When the (010) surface plane of Ag₂MnCr₂Se₆ in #12 (CrSe₂-terminated, with Ag beneath, from the bulk band edges) is calculated with r2SCAN meta-GGA, the CBM depth below vacuum is 5.01 eV. We ran r2SCAN meta-GGA on the (001) surface plane of CuMg(SeO₄)₂ in #14 (O-terminated, with O, Se, O and O beneath, from the bulk band edges) and found that its CBM depth below vacuum is 7.86 eV. We ran r2SCAN+rVV10 on the (01-12) surface plane of Ba₃Al₃P₅ in #167 (Al-terminated, with P and Ba beneath, from the bulk band edges) and found that its CBM depth below vacuum is 2.46 eV. We ran r2SCAN meta-GGA on the (10-1) surface of AgHgPS4 in Pc (ending in half a plane of S over S and AgHgP, from the bulk band edges) and found that its CBM depth below vacuum is 4.82 eV. When the (100) surface plane of BaSr₃Ti₄O₁₂ in #123 (BaSr₃O₄-terminated, with Ti₄O₈ beneath, from the bulk band edges) is calculated with r2SCAN meta-GGA, the CBM depth below vacuum is 1.32 eV. We ran HSE06 hybrid DFT on the (001) surface plane of BaW₂O₆ in #12 (terminated by half a plane of Ba, with 3 O beneath, from the bulk band edges) and found that its CBM depth below vacuum is 0.40 eV. When the (100) surface plane of Cd₄Te₃Se in #25 (Cd₂TeSe-terminated, with Cd₂Te₂ beneath, from the bulk band edges) is calculated with r2SCAN+rVV10, the CBM depth below vacuum is 4.54 eV. We ran HSE06 hybrid DFT on the (100) surface plane of Cd₄TeSe₃ in #215 (terminated by half a plane of Cd, with 2 Se beneath, from the bulk band edges) and found that its CBM depth below vacuum is 4.45 eV. When the (100) surface plane of BaCaMnTe₃ in #63 (BaCaMnTe₃-terminated, with BaCaMnTe₃ beneath, from the bulk band edges) is calculated with r2SCAN+rVV10, the CBM depth below vacuum is 3.20 eV. We ran r2SCAN meta-GGA on the (110) surface plane of MgZnSi₂As₄ in #82 (As-terminated, with ZnSi beneath, from the bulk band edges) and found that its CBM depth below vacuum is 3.95 eV. We ran r2SCAN+U on the (001) surface plane of bonshtedtite (sodium iron carbonophosphate) (NaO-terminated, with C and O beneath, from the bulk band edges) and found that its CBM depth below vacuum is -0.17 eV. When the (10-1) surface plane of KCeGeSe₄ in #4 (Ce-terminated, with Se beneath, from the bulk band edges) is calculated with r2SCAN+rVV10, the CBM depth below vacuum is 3.21 eV. We ran HSE06 hybrid DFT on the (11-20) surface plane of CdIn₄As₄S in #160 (CdIn₄As₄S-terminated, with CdIn₄As₄S beneath, from the bulk band edges) and found that its CBM depth below vacuum is 4.71 eV. When the (100) surface plane of sodium tetraiodoaluminate (NaAlI₄) in #62 (terminated by 2 I, with Na beneath, from the bulk band edges) is calculated with r2SCAN+rVV10, the CBM depth below vacuum is 2.50 eV. We ran HSE06 hybrid DFT on the (102) surface plane of Cu₂BeSiS₄ in #121 (Cu₂BeSiS₄-terminated, with Cu₂BeSiS₄ beneath, from the bulk band edges) and found that its CBM depth below vacuum is 3.40 eV. We ran HSE06 hybrid DFT on the (20-1) surface plane of Rb₂Gd₄Cu₄S₉ in #12 (S-terminated, with S and Cu beneath, from the bulk band edges) and found that its CBM depth below vacuum is 3.95 eV. We ran HSE06 hybrid DFT on the (001) surface plane of double perovskite Sr₂MnMoO₆ in #14 (terminated by 2 O, with MnMo beneath, from the bulk band edges) and found that its CBM depth below vacuum is 3.61 eV. When the (10-10) surface of Nd3CuSnS7 in P63 (ending in S over S and Nd, from the bulk band edges) is calculated with HSE06 hybrid DFT (remark: 4f levels left out), the CBM depth below vacuum is 3.39 eV. We ran r2SCAN+rVV10 on the (11-20) surface of trigonal Se in P3121 (ending in Se over 2 Se, from the bulk band edges) and found that its CBM depth below vacuum is 4.30 eV. As measured, Se (P3121) has an electron affinity of 3.7 eV. We ran r2SCAN meta-GGA on the (101) surface plane of La₅CuTi₂O₇S₅ in #62 (Cu-terminated, with O beneath, from the bulk band edges) and found that its CBM depth below vacuum is 3.03 eV. When the (001) surface plane of CsCd₄As₃ in #123 (terminated by half a plane of Cs, with As beneath, from the bulk band edges) is calculated with r2SCAN+rVV10, the CBM depth below vacuum is 1.39 eV. We ran HSE06 hybrid DFT on the (011) surface plane of Ag₂ZnSiS₄ in #7 (terminated by half a plane of Ag, with S beneath, from the bulk band edges) and found that its CBM depth below vacuum is 3.67 eV. We ran HSE06 hybrid DFT on the (001) surface plane of C₂₆H₃₆Cd₂N₂S₆ in #2 (H-terminated, with CH₄ (out of CdCH₆), C (out of CS) and CNH₂ beneath, from the bulk band edges) and found that its CBM depth below vacuum is 0.71 eV. We ran HSE06 hybrid DFT on the (20-1) surface plane of La₄Al₂O₉ in #14 (AlO₂-terminated, with La₄O₅ beneath, from the bulk band edges) and found that its CBM depth below vacuum is 0.27 eV.